First-principles data

Task: estimate the PBEsol (partly with r2SCAN force constants) + T-matrix and Boltzmann transport result for a substitutional iron dopant (Fe_C) in cubic diamond (C) (zero net charge) (remark: the same calculation in r2SCAN missed its lab check; from a small supercell, whose images affect the defect strongly).
Answer: lattice thermal conductivity κL (300 K, 1e17 defects/cm³) 2290 W/mK, lattice thermal conductivity at 300 K for a defect concentration of 1 × 10¹⁸ cm⁻³ 2150 W/mK, lattice thermal conductivity at 300 K for a defect concentration of 1 × 10¹⁹ cm⁻³ 1560 W/mK and phononic thermal conductivity at 300 K with 1 × 10²⁰ defects per cubic centimeter 632 W/mK

Task: estimate the r2SCAN + T-matrix and Boltzmann transport result for a selenium substitutional on carbon (Se_C) in 4H-SiC (4H, C(h) site, neutral defect, directionally averaged) (remark: this method missed its lab check).
Answer: lattice thermal conductivity κL (300 K, 1e17 defects/cm³) 426 W/mK, lattice thermal conductivity at 300 K for a defect concentration of 1 × 10¹⁸ cm⁻³ 407 W/mK, lattice thermal conductivity at 300 K for a defect concentration of 1 × 10¹⁹ cm⁻³ 318 W/mK and phononic thermal conductivity at 300 K with 1 × 10²⁰ defects per cubic centimeter 168 W/mK

Q: What does PBEsol (partly with r2SCAN force constants) + T-matrix and Boltzmann transport give for a vacancy on the O sublattice of α-Al2O3 (charge state +2, free-carrier scattering neglected, defect concentration 1 × 10²⁰ cm⁻³) (remark: the same calculation in r2SCAN missed its lab check on dopants that give free carriers; the defect's scattering is probably a little low; a lower structure may have been missed; this charge state may not be the stable one)?
A: The κ_lat perpendicular to c at 300 K is 30.1 W/mK and the phonon thermal conductivity parallel to the c-axis at T = 300 K is 30.2 W/mK.

Q: What does r2SCAN + T-matrix and Boltzmann transport give for Sb on Ga's site in zinc-blende GaP (F-43m) (neutral, 1e20 defects/cm³) (remark: this method missed its lab check; its structure depends on the supercell's size)?
A: The LTC at 300 K with the defect modelled solely by its mass difference ΔM is 56.8 W/mK and the LTC at 300 K with the defect modelled solely by changes in interatomic force constants is 25.1 W/mK.

Q: What does r2SCAN + T-matrix and Boltzmann transport give for a sodium substitutional on aluminum (Na_Al) in zinc blende AlP (charge state -2, free-carrier scattering neglected, defect concentration 1 × 10²⁰ cm⁻³) (remark: this method missed its lab check on dopants that give free carriers; the defect's scattering is probably a little low)?
A: The phonon thermal conductivity at 300 K with mean free paths limited to 20 nm by boundary scattering is 10.2 W/mK, the phonon thermal conductivity at 300 K with mean free paths limited to 100 nm by boundary scattering is 19.3 W/mK and the phonon thermal conductivity at 300 K with mean free paths limited to 1000 nm by boundary scattering is 31.2 W/mK.

Task: estimate the r2SCAN + T-matrix and Boltzmann transport result for a chlorine substitutional on oxygen (Cl_O) in rock salt MgO (charge state +1, free-carrier scattering neglected, defect concentration 1 × 10²⁰ cm⁻³) (remark: this method missed its lab check on dopants that give free carriers; the defect's scattering is probably a little low).
Answer: LTC at 300 K with the defect modelled solely by changes in interatomic force constants 43.9 W/mK

Q: What does PBEsol (partly with r2SCAN force constants) + Boltzmann transport (3- and 4-phonon and isotope scattering) give for β-Ga2O3 (C2/m) (axes b < c < a) (remark: not checked against measurements)?
A: The κL along a at 300 K is 12.7 W/mK, the b-axis lattice thermal conductivity κ_lat at 300 K is 21.5 W/mK and the lattice thermal conductivity perpendicular to the ab plane at 300 K is 16.8 W/mK.
When Ga2O3 (C2/m) is measured, the thermal conductivity is 21 W/(m K) (β).

Q: What does PBEsol (partly with r2SCAN force constants) + T-matrix and Boltzmann transport give for a substitutional nitrogen dopant (N_Si) in Si-I (uncharged, unpaired electrons: 1, N shifted off its ideal site, 1E20 defects per cm³) (remark: the same calculation in r2SCAN missed its lab check; leaves out scattering by the defect's spin or reorientation; from a small supercell, whose images affect the defect strongly; sensitive to a small gap between the defect's levels)?
A: The LTC at 300 K with the defect modelled solely by its mass difference ΔM is 122 W/mK and the LTC at 300 K with the defect modelled solely by changes in interatomic force constants is 67.8 W/mK.

Q: What does r2SCAN + T-matrix and Boltzmann transport give for a vacancy on the N sublattice of β-Si3N4 (N 2c site on the threefold axis, +1 charge state, free-carrier scattering neglected, directionally averaged) (remark: this method missed its lab check on dopants that give free carriers; the defect's scattering is probably a little low; this method makes the pure crystal's conductivity far too high; a lower structure may have been missed; this charge state may not be the stable one)?
A: The lattice thermal conductivity κL (300 K, 1e17 defects/cm³) is 204 W/mK, the lattice thermal conductivity at 300 K for a defect concentration of 1 × 10¹⁸ cm⁻³ is 201 W/mK, the lattice thermal conductivity at 300 K for a defect concentration of 1 × 10¹⁹ cm⁻³ is 176 W/mK, the phononic thermal conductivity at 300 K with 1 × 10²⁰ defects per cubic centimeter is 105 W/mK and the phonon thermal conductivity at 300 K and a defect density of 1 × 10²¹ cm⁻³ is 43.0 W/mK.

Q: What does HSE06 (partly with r2SCAN force constants) + T-matrix and Boltzmann transport give for Ti on In's site in bixbyite In2O3 (Ia-3) (C2-symmetric In site, charge +1, no free-carrier scattering, 1e20 defects/cm³) (remark: the same calculation in r2SCAN missed its lab check on dopants that give free carriers; the defect's scattering is probably a little low)?
A: The phonon thermal conductivity at 300 K with mean free paths limited to 20 nm by boundary scattering is 3.58 W/mK, the phonon thermal conductivity at 300 K with mean free paths limited to 100 nm by boundary scattering is 5.86 W/mK and the phonon thermal conductivity at 300 K with mean free paths limited to 1000 nm by boundary scattering is 9.72 W/mK.

Task: estimate the PBEsol (partly with r2SCAN force constants) + T-matrix and Boltzmann transport result for a carbon substitutional on aluminum (C_Al) in 2H-AlN (direction-averaged, neutral charge state, spin S = 1/2, off-site carbon, concentration 1x10^20 cm^-3) (remark: the same calculation in r2SCAN missed its lab check; leaves out scattering by the defect's spin or reorientation).
Answer: LTC at 300 K with the defect modelled solely by its mass difference ΔM 272 W/mK and LTC at 300 K with the defect modelled solely by changes in interatomic force constants 169 W/mK

Task: estimate the HSE06 (partly with r2SCAN force constants) + T-matrix and Boltzmann transport result for a phosphorus substitutional on gallium (P_Ga) in wurtzite GaN (charge state +2, free-carrier scattering neglected, defect concentration 1 × 10²⁰ cm⁻³, directionally averaged) (remark: the same calculation in r2SCAN missed its lab check on dopants that give free carriers; the defect's scattering is probably a little low).
Answer: LTC at 300 K with the defect modelled solely by changes in interatomic force constants 162 W/mK

Task: estimate the r2SCAN + T-matrix and Boltzmann transport result for interstitial Cu in zinc-blende GeSi (F-43m) (ordered model, charge +1, no free-carrier scattering, 1e20 defects/cm³) (remark: this method missed its lab check on dopants that give free carriers; the real, disordered material conducts heat much less well; rough, as an atom is too loosely held to be harmonic).
Answer: phonon thermal conductivity at 300 K with mean free paths limited to 20 nm by boundary scattering 8.30 W/mK, phonon thermal conductivity at 300 K with mean free paths limited to 100 nm by boundary scattering 17.6 W/mK and phonon thermal conductivity at 300 K with mean free paths limited to 1000 nm by boundary scattering 29.7 W/mK

Q: What does HSE06 (partly with r2SCAN force constants) + T-matrix and Boltzmann transport give for an iron substitutional on tin (Fe_Sn) in rutile SnO2 (defect density 1e20 cm-3, +1 charge state, 3 unpaired spins, electron-phonon scattering not included) (remark: the same calculation in r2SCAN missed its lab check on dopants that give free carriers; the defect's scattering is probably a little low; leaves out scattering by the defect's spin or reorientation; the change in the bonds probably reaches beyond the atoms calculated)?
A: The κ_lat perpendicular to c at 300 K is 33.3 W/mK and the phonon thermal conductivity parallel to the c-axis at T = 300 K is 47.9 W/mK.

Q: What does PBEsol (partly with r2SCAN force constants) + T-matrix and Boltzmann transport give for Na on In's site in zinc-blende InP (F-43m) (charge -2, no free-carrier scattering, 1e20 defects/cm³) (remark: the same calculation in r2SCAN missed its lab check on dopants that give free carriers; the defect's scattering is probably a little low)?
A: The phonon thermal conductivity at 300 K with mean free paths limited to 20 nm by boundary scattering is 3.11 W/mK, the phonon thermal conductivity at 300 K with mean free paths limited to 100 nm by boundary scattering is 5.67 W/mK and the phonon thermal conductivity at 300 K with mean free paths limited to 1000 nm by boundary scattering is 9.07 W/mK.

Task: estimate the r2SCAN + T-matrix and Boltzmann transport result for a hydrogen substitutional on arsenic (H_As) in zinc blende GaAs (F-43m, No. 216) (charge state -2, H relaxed off-center, resembling an interstitial–vacancy pair, free-carrier scattering neglected) (remark: this method missed its lab check on dopants that give free carriers; the defect's scattering is probably a little low; may not be converged in the phonon mesh; rough, as it's largely extrapolated to long waves; rough, as an atom is too loosely held to be harmonic).
Answer: phonon thermal conductivity at 300 K and a defect density of 1 × 10²¹ cm⁻³ 2.57 W/mK

Task: estimate the HSE06 (partly with r2SCAN force constants) + T-matrix and Boltzmann transport result for Ru on B's site in BN (F-43m) (charge +1, no free-carrier scattering, 1e20 defects/cm³) (remark: the same calculation in r2SCAN missed its lab check on dopants that give free carriers; from a small supercell, whose images affect the defect strongly).
Answer: LTC at 300 K with the defect modelled solely by its mass difference ΔM 355 W/mK

Q: What does HSE06 (partly with r2SCAN force constants) + T-matrix and Boltzmann transport give for silicon at an interstitial site (Si_i) in α-Ge (charge q = 0, n_def = 1×10²⁰ cm⁻³) (remark: the same calculation in r2SCAN missed its lab check; from a small supercell, whose images affect the defect strongly)?
A: The lattice thermal conductivity at 300 K with defect scattering from force-constant changes only (defect mass neglected) is 37.8 W/mK.

Q: What does PBEsol (partly with r2SCAN force constants) + T-matrix and Boltzmann transport give for a cobalt substitutional on gallium (Co_Ga) in zinc indium gallium oxide (ZnInGaO4) (R3m, No. 160) (ordered structural model, uncharged defects at 1 × 10²⁶ m⁻³, 2 unpaired electrons per defect, orientation-averaged) (remark: the same calculation in r2SCAN missed its lab check; leaves out scattering by the defect's spin or reorientation; the real, disordered material conducts heat much less well)?
A: The LTC at 300 K with the defect modelled solely by its mass difference ΔM is 23.2 W/mK and the LTC at 300 K with the defect modelled solely by changes in interatomic force constants is 22.8 W/mK.

Task: estimate the PBEsol (partly with r2SCAN force constants) + T-matrix and Boltzmann transport result for a hafnium substitutional on boron (Hf_B) in cubic BAs (q = +1, Hf relaxed off-site, no electron–phonon scattering, defect density 1e20 cm⁻³) (remark: the same calculation in r2SCAN missed its lab check on dopants that give free carriers; from a small supercell, whose images affect the defect strongly).
Answer: phonon thermal conductivity at 300 K with mean free paths limited to 20 nm by boundary scattering 14.5 W/mK, phonon thermal conductivity at 300 K with mean free paths limited to 100 nm by boundary scattering 28.9 W/mK and phonon thermal conductivity at 300 K with mean free paths limited to 1000 nm by boundary scattering 42.9 W/mK